Simulation summary

HfO2 (monoclinic, P21/c), epitaxial constraint: polar phase (101), biaxial strain -2%, orientation chosen by lowest energy for this phase
functional: LDA
remark: not checked against measurements; the monoclinic phase is strongly distorted
mean static permittivity (at fixed strain): 24.7
static permittivity normal to the film (at fixed strain, with its long axis at about 45° to the film's normal, its twofold axis in the film's plane and the normal within its acute angle): 20.4
mean optical permittivity: 4.97
lowest principal static permittivity (at fixed strain): 15.7
middle principal static permittivity (at fixed strain): 21.4
highest principal static permittivity (at fixed strain): 37.0

Y- and Nb-codoped o-ZrO2 (Pca2₁), Y at 3.12% and Nb at 3.12% of the cation sublattice, unstressed, disorder represented by a single Zr30YNbO64 quasirandom cell
functional: HSE06
mean static permittivity (at fixed strain): 25.4
static permittivity along the long axis a (at fixed strain): 21.3
static permittivity along b (at fixed strain): 27.4
static permittivity along the polar axis c (at fixed strain): 27.3

monoclinic (P21/c) Hf0.5Zr0.5O2 with Gd on 12.5% of the cation sites and Ta on 12.5% of the cation sites, stress-free, one quasi-random Hf12Zr12Gd4Ta4O64 cell
functional: r²SCAN+rVV10
mean static permittivity (at fixed strain): 19.7
lowest principal static permittivity (at fixed strain): 15.8
middle principal static permittivity (at fixed strain): 20.8
highest principal static permittivity (at fixed strain): 22.6

tetragonal (P42/nmc) Hf0.5Zr0.5O2:Nd with Nd at a cation-site fraction of 18.8% and compensating V_O at an O-site fraction of 4.69%, unstressed, disorder represented by a single Hf13Zr13Nd6O61 quasirandom cell
functional: HSE06
remark: the same calculation in r2SCAN+rVV10 missed its lab check; the tetragonal cell is distorted, and is tetragonal only on average; the cell is held, and may deform if free; nearer to cubic than to tetragonal
mean static permittivity (at fixed strain): 29.7
lowest principal static permittivity (at fixed strain): 26.3
middle principal static permittivity (at fixed strain): 30.5
highest principal static permittivity (at fixed strain): 32.2